Simulation summary

PBEsol ΔSCF on r2SCAN geometries predicts that the hydrogen–vacancy complex (H_i–v_O) in tetragonal GeO2 (charge +1, atom: O with 3 Ge at 1.79 to 1.88 Å, 3.9 Å from the defect) (remark: such values missed their lab check; the H fills the vacancy) has a ΔEB(O 1s) relative to the perfect crystal of 0.75 eV.